crystal; symmetry; system; experimental value; theory; result
MgSiO3 post-perovskite; Cmcm; +2% uniaxial deformation along [010]; unstrained MgSiO3 (enstatite, orthorhombic, Pbca): density = 3.21 g/cm³; r2SCAN; "lattice parameter a 2.683 angstrom; lattice constant b 9.275 angstrom; c-axis length 6.631 angstrom; density ρ 4.041 g/cm^3; average distance from each atom to its closest neighbor 1.848 angstrom; minimum first-shell distance around Si 1.789 angstrom"
rhombohedral RbScTe2; R3m; -; -; r2SCAN; "lattice parameter a 4.318 angstrom; c-axis length 25.58 angstrom; density ρ 4.652 g/cm^3; average distance from each atom to its closest neighbor 3.130 angstrom; mean separation ⟨d⟩ between rubidium and its 6 closest neighbors 3.637 angstrom"
trigonal LaInSi2; P-3m1; biaxially strained by -3% in the (11-20) plane; -; r2SCAN; "lattice parameter a 4.252 angstrom; c-axis length 11.43 angstrom; density ρ 5.591 g/cm^3; average distance from each atom to its closest neighbor 2.665 angstrom; minimum first-shell distance around Si 2.412 angstrom; longest Si bond length in the first coordination shell 3.165 angstrom"
orthorhombic ordered In0.5Al0.5P0.5As0.5; Pmm2; biaxially strained by +2% in the (001) plane; -; r2SCAN; "lattice parameter a 4.152 angstrom; lattice constant b 4.180 angstrom; c-axis length 5.668 angstrom; density ρ 4.181 g/cm^3; average distance from each atom to its closest neighbor 2.472 angstrom; minimum first-shell distance around P 2.421 angstrom"
rhombohedral Al2CO; R-3m; under an applied pressure of 6 GPa; Al2CO (wurtzite type, P63mc) at ambient pressure: density = 3.09 g/cm³ (X-ray density, x-ray diffraction); r2SCAN; "lattice parameter a 3.033 angstrom; c-axis length 28.94 angstrom; density ρ 3.543 g/cm^3; average distance from each atom to its closest neighbor 1.929 angstrom; minimum first-shell distance around O 1.866 angstrom; longest O bond length in the first coordination shell 1.973 angstrom"
trigonal RbMoSeO6; P312; -; -; r2SCAN; "lattice parameter a 5.131 angstrom; c-axis length 6.244 angstrom; density ρ 4.158 g/cm^3; average distance from each atom to its closest neighbor 1.987 angstrom; minimum first-shell distance around Se 1.862 angstrom; longest Se bond length in the first coordination shell 1.862 angstrom"
K2Mg2Si2O7; P-31m; -; -; r2SCAN; "lattice parameter a 5.077 angstrom; c-axis length 6.586 angstrom; density ρ 3.332 g/cm^3; average distance from each atom to its closest neighbor 1.881 angstrom"
monoclinic ordered Mg0.2Zn0.8Se0.6Te0.4; Cm; biaxially strained by -1% in the (001) plane; -; r2SCAN; "lattice parameter a 13.69 angstrom; lattice constant b 4.140 angstrom; c-axis length 10.26 angstrom; density ρ 5.067 g/cm^3; average distance from each atom to its closest neighbor 2.496 angstrom; minimum first-shell distance around Zn 2.441 angstrom"